First-principles data

HfN(100) on a NaF(100) substrate
functional: r²SCAN+rVV10
remark: this method failed a lab check: work of separation
work of separation: 1.38 J/m²

Er3Si5/Cd2SeTe(001) contact
functional: r²SCAN with HSE06 band edges
remark: this method failed a lab check: a barrier's change between two contacts on one III–V crystal; this method failed a lab check: a barrier's change between two nitrides or other such compounds on Si or Ge; 4f levels left out
electron barrier: -0.473 eV
hole barrier: 1.57 eV

BeS(110) on a KErTe2(10-14) substrate
functional: r²SCAN+rVV10
work of separation: 0.541 J/m²
shortest distance across: 2.51 Å
interface dipole: 0.606 eV

GaP(110) on a BP(110) substrate
functional: r²SCAN+rVV10
work of separation: 1.83 J/m²
shortest distance across: 1.94 Å
interface dipole: -0.712 eV

Na3Sb(0001) grown on CaCN2(01-12)
functional: r²SCAN+rVV10 with HSE06 band edges
valence offset (film less substrate): 2.13 eV
conduction offset (film less substrate): -1.84 eV

cubic HgGa2O4 [No. 227]
functional: DFT-HSE06
complexity factor of the electrons in HSE06: 1
electron mass in HSE06, in the lightest direction: 0.22 mₑ
electron mass in HSE06, in the heaviest direction: 0.22 mₑ
assured complexity factor of the electrons in HSE06: 1
assured density-of-states mass of the electrons in HSE06: 0.21 mₑ
least vertical distance from the electrons' band to the next, near its edge, in HSE06, up to 5 eV: 3.60 eV

Fm-3m LiF(100) on P42/mnm GeO2(100)
functional: r²SCAN+rVV10
work of separation: 0.871 J/m²
shortest distance across: 1.87 Å
interface dipole: -2.74 eV

PbSe(100) on a GeAsSe(001) substrate
functional: r²SCAN+rVV10
work of separation: 0.306 J/m²
shortest distance across: 3.38 Å
interface dipole: -0.0562 eV

MgI2(0001) on a GaAs(111)A substrate, coincidence cell 2
functional: r²SCAN+rVV10
work of separation: 0.287 J/m²
shortest distance across: 3.43 Å
interface dipole: -0.542 eV

DyAl2Si [Cmcm]
functional: DFT-r2SCAN
remark: 4f levels left out
calculated band gap: 0.0 eV

NaTa0.25Sb0.75O3/AgNbO3 heterojunction (substrate: NdGaO3(001))
functional: a dielectric-dependent hybrid+SOC
remark: this method failed a lab check: barrier for electrons
electron barrier from the first layer into the second: -0.784 eV

Ti0.5Y0.5O1.07N0.46–4H-SiC interface
functional: r²SCAN with hybrid band edges
remark: a learned potential made the glass
hole barrier: 1.32 eV

Fm-3m Ir(111) on R-3m B6P(10-11), fit 2
functional: r²SCAN+rVV10
shortest distance across: 2.18 Å
interface dipole: -0.397 eV

InAs(110) on a MnO2(110) substrate
functional: r²SCAN+rVV10
work of separation: 1.52 J/m²
shortest distance across: 2.12 Å
interface dipole: -1.91 eV

Ru(0001) on an InPO4(010) substrate
functional: r²SCAN+rVV10
remark: this method failed a lab check: work of separation
work of separation: 1.50 J/m²

CaS(100) on a RbLuS2(0001) substrate
functional: r²SCAN+rVV10
work of separation: 0.162 J/m²
shortest distance across: 3.53 Å
interface dipole: 0.582 eV

CaF2(111) on a hexagonal Si3N4(0001) substrate
functional: r²SCAN+rVV10
work of separation: 1.92 J/m²
shortest distance across: 1.70 Å
interface dipole: -2.15 eV

cubic ZrH3 [No. 223]
functional: DFT-r2SCAN
volume: 7 Å³/atom

orthorhombic TiTa2InB4(001) surface [No. 47]
functional: DFT-r2SCAN
surface energy: 1.5 J/m2

orthorhombic perovskite ScAlO3
functional: DFT-r2SCAN
net moment: 0.0 μB/atom

Sc2Si2O7(110) on a Ba3W2O9(11-23) substrate
functional: r²SCAN+rVV10
work of separation: 0.925 J/m²
shortest distance across: 2.02 Å
interface dipole: 0.798 eV

tetragonal RaLaFe2O5 [No. 123]
functional: DFT-r2SCAN
density: 7.49 g/cm³
energy above competing phases: 19 meV/atom
cohesive energy: 5.70 eV/atom

tetragonal NbW9(105) surface [No. 123]
functional: DFT-r2SCAN
surface energy: 3.4 J/m2

NaMgF3(001) on an YScO3(100) substrate
functional: r²SCAN+rVV10
work of separation: 2.22 J/m²
shortest distance across: 1.97 Å
interface dipole: -0.604 eV